{"compound": "ordered AlP0.5Sb0.5", "space_group": "P3m1", "method": "PET-OMat-S (machine-learned potential)", "ΔH_f [eV per atom]": -0.30}
{"compound": "As1 Ga2 In2 P2 Sb1", "space_group": "Cm", "method": "r2SCAN", "ΔH_f [eV per atom]": -0.33}